Simulation summary

DD-PBE0 gives V_O in a-In-Zn-O (In:Zn = 2:1) (realization no. 7 of the 168-atom cell, electron chemical potential at the CBM, atomic reference ½O2) (remark: a learned potential made the glass; not checked against measurements) a formation energy at the most stable site in charge state +2 of 2.00 eV and a formation energy at the most stable site in charge state 0 of 2.26 eV.

DFT-HSE06 gives low-density amorphous InGaZnO4 (mass density 5.53 g/cm³) containing an H_i defect (realization no. 2 of the 168-atom cell, electron chemical potential at the CBM, atomic reference ½H2) (remark: a learned potential made the glass; not checked against measurements) a formation energy at the most stable site in charge state +1 of -1.02 eV and a lowest formation energy over sites at charge -1, considering only hydride configurations at -1 of 0.75 eV.